Simulation summary

Within hybrid DFT (HSE06), Hg substituting for Au in Pd3Au2In2 in R-3m (1 in 8) is found to have a density of states within about 0.4 eV of the Fermi level of 0.276 states/eV per atom.
Within r2SCAN+D3(BJ)-ATM, a zinc-on-lithium substitution in LiNb3O8 in P2_1/m, monoclinic (1 in 4) is found to have a substitution energy of 2.49 eV.
Within DFT (PBEsol), a (110) film of TiMnRhGe (about 13 Å thick, with Pb for the outermost Ge) is found to have a magnetic moment of 0.20 μB per atom.
Within DFT-LDA, a sheet of BiIn2SbTe6 (remark: doubtful) is found to have an electron affinity of 4.98 eV.
A selenium-on-sulfur substitution (4-fold site) in Rh3S8 in R-3, rhombohedral (1 in 24) was studied in DFT (r2SCAN), where its substitution energy equals 0.22 eV.
Within r2SCAN+D3(BJ), an aluminum-on-boron substitution in a sheet of AgBSe2 (1 in 8) (remark: doubtful) is found to have an electron affinity of 3.84 eV.
A (1 0 1) slab of CaMg5Y4 in P4/mmm, tetragonal (11.1 Å film) was studied in SOGGA, where its density of states within about 0.2 eV of the Fermi level equals 1.251 states/eV per atom.
Within DFT (r2SCAN), a (1 1 0) slab of HfTi4C5 in I4/mmm, tetragonal (8.7 Å film) is found to have a theoretical band gap of 0.00 eV.
The (010) surface of K2N2F in C2/m (5.7 Å film) was studied in DFT (PBEsol), where its density of states within about 0.2 eV of the Fermi level equals 0.484 states/eV per atom.
Within DFT (r2SCAN), the (110) surface of Mg5ZnGa4 in P4/mmm (7.0 Å film) (remark: doubtful: the cells may differ in a second way, such as a distortion that only some of them made, so their differences needn't come from the stated change) is found to have a work function of 4.03 eV.
A neutral gallium-on-copper antisite in Ti2Co2Cu2GaAl in P-4m2, tetragonal (32-atom cell, from the pure elements) was studied in DFT (r2SCAN), where its formation energy equals 0.02 eV.
Mo3N2 in C2/c was studied in DFT (PBEsol), where its density of states within about 0.4 eV of the Fermi level equals 0.578 states/eV per atom.